InGaZnO₄ (amorphous), In atom (with a share of the trapped electrons; neighbours O at 2.15, 2.17, 2.27 and 2.35 Å; nearest metal Zn at 2.69 Å; 3.96 Å from the defect) at interstitial H (charge -1; as a hydroxyl; nearest metals Ga at 2.3 Å, Ga at 2.4 Å, Ga at 2.7 Å, Zn at 2.7 Å and Zn at 2.7 Å); DFT-r2SCAN (remark: a learned potential made the glass; the structure isn't a minimum in HSE06; it may ionize in a larger cell; metals trap two of the electrons, and in HSE06 such forms are almost never as stable as charge +1; includes a lasting rearrangement of the glass); ns(defect) − ns(no defect) within the same atom's sphere: 0.17